First-principles data

We ran r2SCAN meta-GGA on YCuSe2 in P3m1 and found that its largest longitudinal piezoelectric stress constant is 0.33 C m⁻², its largest longitudinal piezoelectric charge coefficient is 4.2 pC/N, its max. shear d coefficient is 8.3 pC/N, its magnitude of the hydrostatic piezoelectric strain constant is 1.7 pC/N, its largest longitudinal piezoelectric voltage constant is 31.3 mV m/N and its maximum thickness-mode electromechanical coupling coefficient k_t² is 0.7 %.
We ran r2SCAN meta-GGA on rhombohedral Nb₂Ru₃Ge₂ in R3m, #160 and found that its largest longitudinal piezoelectric stress constant is 0.53 C m⁻², its largest longitudinal piezoelectric charge coefficient is 2.8 pC/N, its max. shear d coefficient is 5.4 pC/N, its magnitude of the hydrostatic piezoelectric strain constant is 0.6 pC/N, its largest longitudinal piezoelectric voltage constant is 5.5 mV m/N and its maximum thickness-mode electromechanical coupling coefficient k_t² is 0.2 %.
We ran r2SCAN+rVV10 and r2SCAN on tetragonal ZnInAlSe₄ in I4̄, #82 and found that its largest longitudinal piezoelectric stress constant is 0.22 C m⁻², its largest longitudinal piezoelectric charge coefficient is 3.3 pC/N, its max. shear d coefficient is 5.9 pC/N, its magnitude of the hydrostatic piezoelectric strain constant is 0.0 pC/N, its largest longitudinal piezoelectric voltage constant is 39.1 mV m/N and its maximum thickness-mode electromechanical coupling coefficient k_t² is 0.6 %.
We ran r2SCAN+rVV10 and r2SCAN on orthorhombic La₃PSe₆ in Cmc2₁, #36 and found that its largest longitudinal piezoelectric stress constant is 0.27 C m⁻², its largest longitudinal piezoelectric charge coefficient is 5.5 pC/N, its max. shear d coefficient is 6.0 pC/N, its magnitude of the hydrostatic piezoelectric strain constant is 2.1 pC/N, its largest longitudinal piezoelectric voltage constant is 48.7 mV m/N and its maximum thickness-mode electromechanical coupling coefficient k_t² is 1.0 %.
We ran r2SCAN+rVV10 and r2SCAN on hexagonal barium dibromide and found that its largest longitudinal piezoelectric stress constant is 0.41 C m⁻², its largest longitudinal piezoelectric charge coefficient is 15.9 pC/N, its max. shear d coefficient is 31.9 pC/N, its magnitude of the hydrostatic piezoelectric strain constant is 0.0 pC/N, its largest longitudinal piezoelectric voltage constant is 167 mV m/N and its maximum thickness-mode electromechanical coupling coefficient k_t² is 3.7 %.
When trigonal sodium hexafluoroplatinate(IV) in P321, #150 is calculated with r2SCAN meta-GGA, the largest longitudinal piezoelectric stress constant is 0.04 C m⁻², the largest longitudinal piezoelectric charge coefficient is 1.5 pC/N, the max. shear d coefficient is 3.1 pC/N, the magnitude of the hydrostatic piezoelectric strain constant is 0.0 pC/N, the largest longitudinal piezoelectric voltage constant is 39.8 mV m/N and the maximum thickness-mode electromechanical coupling coefficient k_t² is 0.1 %.
We ran r2SCAN meta-GGA on orthorhombic Y₃GaS₆ in Cmc2₁, #36 and found that its largest longitudinal piezoelectric stress constant is 0.11 C m⁻², its largest longitudinal piezoelectric charge coefficient is 1.4 pC/N, its max. shear d coefficient is 2.9 pC/N, its magnitude of the hydrostatic piezoelectric strain constant is 1.1 pC/N, its largest longitudinal piezoelectric voltage constant is 12.6 mV m/N and its maximum thickness-mode electromechanical coupling coefficient k_t² is 0.1 %.
When Y2MgSnO6 in R3 is calculated with r2SCAN meta-GGA, the largest longitudinal piezoelectric stress constant is 1.96 C m⁻², the largest longitudinal piezoelectric charge coefficient is 13.0 pC/N, the max. shear d coefficient is 10.2 pC/N, the magnitude of the hydrostatic piezoelectric strain constant is 11.6 pC/N, the largest longitudinal piezoelectric voltage constant is 86.7 mV m/N and the maximum thickness-mode electromechanical coupling coefficient k_t² is 16.1 %.
When triclinic Ba₂MoO₅ in P1, #1 is calculated with r2SCAN meta-GGA, the largest longitudinal piezoelectric stress constant is 0.27 C m⁻², the largest longitudinal piezoelectric charge coefficient is 6.8 pC/N, the max. shear d coefficient is 8.0 pC/N, the magnitude of the hydrostatic piezoelectric strain constant is 2.3 pC/N, the largest longitudinal piezoelectric voltage constant is 80.6 mV m/N and the maximum thickness-mode electromechanical coupling coefficient k_t² is 1.4 %.
We ran r2SCAN+rVV10 and r2SCAN on trigonal BaTaNbS₆ in P3, #143 and found that its largest longitudinal piezoelectric stress constant is 0.72 C m⁻², its largest longitudinal piezoelectric charge coefficient is 16.8 pC/N, its max. shear d coefficient is 21.5 pC/N, its magnitude of the hydrostatic piezoelectric strain constant is 24.0 pC/N, its largest longitudinal piezoelectric voltage constant is 113 mV m/N and its maximum thickness-mode electromechanical coupling coefficient k_t² is 9.5 %.
We ran r2SCAN meta-GGA on monoclinic ZrSnSi₂O₇ in C2, #5 and found that its largest longitudinal piezoelectric stress constant is 2.90 C m⁻², its magnitude of the hydrostatic piezoelectric strain constant is 1.4 pC/N and its largest longitudinal piezoelectric voltage constant is 83.6 mV m/N.
We ran PBEsol+U on monoclinic BaCoF₄ in Cc, #9 and found that its largest longitudinal piezoelectric stress constant is 0.70 C m⁻², its magnitude of the hydrostatic piezoelectric strain constant is 4.1 pC/N, its largest longitudinal piezoelectric voltage constant is 138 mV m/N, its maximum e_31,f is 1.48 C m⁻² and its largest energy harvesting figure of merit e_31,f²/ε is 13.3 GPa.